1. WSTe (space group P$\bar{6}$m2), neutral V$_\text{S}$, under -1.2% of biaxial strain in the (0001) plane, 24-atom cell, from the pure elements: PBE+D3(BJ) (remark: doubtful) defect formation energy 3.9 eV
2. Ca6O4SeS (space group P-3m1), neutral Ca vacancy (next to 3 O and 3 S), 36-atom cell, from the pure elements: PBE+D3(BJ) (remark: doubtful: it includes the strain energy of another functional's geometry) defect formation energy 5.9 eV